HfSiO4 [I41/amd], Ru substituting for Hf, 1 in 8
functional: SOGGA
computed largest eigenvalue gap in the neighborhood of the Fermi level: 1.520 eV
computed energy separation between the highest filled and lowest empty states: 0.568 eV
experiment: undoped HfSiO4 (amorphous): band gap = 6.0 eV

monoclinic iron niobium oxide FeNb$_{2}$O$_{6}$(001) surface [C2/m], film 11.9 angstroms in thickness
functional: r2SCAN+rVV10
computed band gap: 0.8 eV
experiment: bulk FeNb2O6 (columbite, Pbcn): band gap = 2.08 eV (Fe2+ to Nb5+ charge transfer)

Pt5AlSn [P4/mmm], neutral Pt-on-Sn antisite, 28-atom cell, from the pure elements
functional: r2SCAN meta-GGA
ΔE$_{f}$: 1.9 eV

tetragonal intermetallic IrRh$_{6}$Zn [P4/mmm], point defect $\mathrm{Ag_{Rh}}$ (next to 4 Ir and 8 Rh), site fraction 1/24
functional: r2SCAN meta-GGA
cell length a: 3.814 Å
cell parameter along the c axis: 7.604 Å
mean dopant-site bond length (CN = 12): 2.716 Å
per-atom volume change ΔV/V$_{0}$: 0.545 %

tetragonal yttrium manganese iron germanide YMnFeGe$_{2}$(100) surface [I$\bar{4}$m2], film 7.8 angstroms in thickness
functional: HSE06 hybrid DFT
workfunction: 4.0 eV

cubic potassium sodium zinc fluoride K$_{2}$NaZnF$_{6}$(110) surface [Fm$\bar{3}$m], film 11.7 angstroms in thickness
functional: r2SCAN meta-GGA
specific surface energy: 0.5 J/m^2

orthorhombic HgZn$_{4}$STe$_{4}$(100) surface [Imm2], film 6.4 angstroms in thickness
functional: r2SCAN meta-GGA
ionisation energy: 5.6 eV

monoclinic Ba$_{5}$Se$_{2}$S$_{2}$Te [Cm]
functional: DFT (PBEsol)
mean atomic volume: 35 A^3/atom